Crystal	System	Theory	Remark	Highest phonon wavenumber at q = 0 (without LO–TO splitting) [1/cm]
SnS₂	two-dimensional (2D) nanosheet	r²SCAN	without LO-TO splitting	362